KAgPu2Cl8 (P2/m) | r2SCAN+U | band centre from the valence band top (filled shells, Pu 5f) -0.49 eV | electrons per atom (filled shells, Cl 3p) 5.4 | band centre from the valence band top (filled shells, Cl 3p) -2.66 eV
BaAc2BeS5 (I4/mcm) | r2SCAN | band centre from the valence band top (filled shells, S 3p) -1.73 eV
K3AsS4 (Pnma) | r2SCAN+rVV10 | band centre from the valence band top (filled shells, S 3p) -1.46 eV
Cs2LiPbBr5 (Cmc21) | r2SCAN+rVV10 | band centre from the valence band top (filled shells, Br 4p) -1.18 eV
KTl2SbBr6 (R3) | r2SCAN+rVV10 | band centre from the valence band top (filled shells, Sb 5s) -7.37 eV | electrons per atom (filled shells, Sb 5p) 2.1 | electrons per atom (filled shells, Br 4p) 5.4 | band centre from the valence band top (filled shells, Br 4p) -1.76 eV
CsAgAcBr5 (C2/c) | r2SCAN+rVV10 | band centre from the valence band top (filled shells, Ac 5f) -1.52 eV | electrons per atom (filled shells, Br 4p) 5.5 | band centre from the valence band top (filled shells, Br 4p) -1.72 eV
BaCe2NiS5 (I4/mcm) | r2SCAN | band centre from the valence band top (filled shells, Ni 3d) -2.88 eV | electrons per atom (filled shells, S 3p) 4.8 | band centre from the valence band top (filled shells, S 3p) -3.16 eV
KSr2PuBr8 (P2/m) | r2SCAN+U | band centre from the valence band top (filled shells, Br 4p) -1.73 eV
Cs3LuAs2 (Ibam) | r2SCAN+rVV10 | band centre from the valence band top (filled shells, As 4s) -9.17 eV | electrons per atom (filled shells, As 4p) 4.5 | band centre from the valence band top (filled shells, As 4p) -1.04 eV
CsAgTiCl6 (P312) | r2SCAN+rVV10 | band centre from the valence band top (filled shells, Cl 3p) -2.63 eV
RbTlCu2I4 (I222) | r2SCAN+rVV10 | band centre from the valence band top (filled shells, Cu 3d) -1.12 eV | electrons per atom (filled shells, I 5p) 5.4 | band centre from the valence band top (filled shells, I 5p) -2.17 eV
Ba4SnSb4 (P42/nmc) | r2SCAN+rVV10 | band centre from the valence band top (filled shells, Sb 5s) -8.33 eV | electrons per atom (filled shells, Sb 5p) 4.5 | band centre from the valence band top (filled shells, Sb 5p) -1.34 eV